DFT results

- HfF4 (100), reaction Hf(NMe2)* + F* + Ga(NMe2)3(g) → Hf(NMe2)2* + GaF(NMe2)2(g) at a top Hf atom (originally bonded to 6 F), simulation cell with a 1.52 nm² cross-section parallel to the surface: r2SCAN+rVV10 (remark: not checked against measurements; a state may be metastable) reaction energy for uptake of the ligand 0.26 eV
- amorphous HfO2 at zero adsorbate coverage, reaction Hf(OCH3)* + CH3OH(g) → Hf(OCH3)2* + H* (on O) at a top Hf atom (originally bonded to 5 O), simulation cell with a 1.19 nm² cross-section parallel to the surface: rev-vdW-DF2//r2SCAN+rVV10 (remark: not checked against measurements; a state may be metastable; one patch of a glass that a learned potential made) reaction energy for uptake of the ligand -1.36 eV
- fluorinated α-Al2O3 (0001) surface with an F coverage of 10.2 nm⁻², reaction AlCl2* + F* + SiCl4(g) → AlCl3* + SiFCl3(g) at a top Al atom (originally bonded to 3 F and 3 O), rebuilt surface, 1.37 nm² simulation cell: rev-vdW-DF2//r2SCAN+rVV10 (remark: not checked against measurements; a state may be metastable; the starting site has a lower form; the surface has many rebuilt forms, and lower ones may exist) reaction energy for uptake of the ligand 0.08 eV
- five-coordinate site of α-AlF3(01-12), reaction AlI* + F* + SiI4(g) → AlI2* + SiFI3(g) at a top Al atom (originally bonded to 5 F), simulation cell with a 1.92 nm² cross-section parallel to the surface: ωB97M-V//r2SCAN+rVV10 (remark: not checked against measurements; a state may be metastable) reaction energy for uptake of the ligand 0.61 eV